Computed values

| crystal | symmetry | case | functional | remark | result |
|---|---|---|---|---|---|
| Sr2Si5N8 | Pmn2_1, #31 | (112) slab | r2SCAN | may be polar | surface energy 2.07 J/m² |
| GaAg2BS4 | I-4, #82 | - | r2SCAN+rVV10 | - | atomic volume 18.5 Å³ per atom |
| TiMoTc2 | Fm-3m | - | r2SCAN | - | crystal density 9.50 g/cm^3; E_hull (compound itself excluded from the hull) -51 meV/atom; atomization energy per atom 6.10 eV/atom; density of states at the Fermi level 0.32 per eV per atom |
| In3Cu8Zr | R3m, #160 | - | r2SCAN+rVV10 | - | modulus of rigidity 56 GPa; elastic modulus (E) 149 GPa |
| WTaKO6 | Ima2, #46 | - | r2SCAN | - | r2SCAN phonon thermal conductivity in the a direction at 300 K from Boltzmann transport theory 1.86 W/mK; lattice thermal cond. κ_latt ∥ b (T = 300 K, r2SCAN, Boltzmann eq.) 1.77 W/mK; κ_L along c at 300 K (r2SCAN-BTE) 1.55 W/mK; phonon mean free path at which the normalized cumulative κ_L reaches 0.5 (BTE with r2SCAN, T = 300 K) 4.3 nm; direction-averaged phonon thermal conductivity of the isotopically pure crystal at 300 K from the Boltzmann transport equation with r2SCAN 1.73 W/mK; proportion of heat-carrying phonon scattering due to four-phonon interactions in an r2SCAN BTE calculation at 300 K 14.0 % |
| CaPdIn2 | Cmcm | - | r2SCAN | - | atomic volume 22.7 Å³ per atom |
| Mg2In3CrS8 | R-3m | - | r2SCAN | - | lowest optic-mode frequency ω_opt,min 56 1/cm |
| Ti3AlC | Pm-3m | - | r2SCAN, harmonic | - | lowest Γ-point optical phonon frequency (r2SCAN, negative if imaginary) 222 1/cm; r2SCAN wavenumber of the highest optical mode at Γ excluding the non-analytical term 693 1/cm; ω_min at cell-doubling q-points (r2SCAN, negative if imaginary) -35 1/cm; frequency of the leading phonon instability in r²SCAN (negative, 0 if no mode is unstable) -35 1/cm; highest phonon frequency calculated with r2SCAN 693 1/cm |
| Sn4TcSc | I4/mcm, #140 | (114) slab | r2SCAN | - | E_vac − E_F 3.99 eV |
| LaFeGe3 | I4mm | - | r2SCAN | - | incompressibility 85 GPa |
| Sn2CuZr | P4/nmm, #129 | - | r2SCAN | - | modulus of rigidity 48 GPa; elastic modulus (E) 123 GPa |
| MnMoNb4 | P4/mmm, #123 | (213) slab, non-spin-polarized | r2SCAN | - | E_vac − E_F 3.75 eV |
| YNiGa | Pnma | - | r2SCAN+rVV10 | - | crystal density 6.83 g/cm^3; E_hull (compound itself excluded from the hull) -28 meV/atom; atomization energy per atom 4.76 eV/atom; density of states at the Fermi level 0.59 per eV per atom |
| Sc2ZrN3 | Immm | - | r2SCAN with the coupling to phonons | - | electronic specific heat coefficient γ calculated with r2SCAN 3.62 mJ/(mol K²) |
| In2RhSi2 | C2/m, #12 | - | r2SCAN | - | atomic volume 18.5 Å³ per atom |
| VTiC2 | R-3m, #166 | - | r2SCAN with the coupling to phonons | - | electronic heat capacity coefficient calculated with r2SCAN, after any correction for spin-orbit interaction 5.73 mJ/(mol K²) |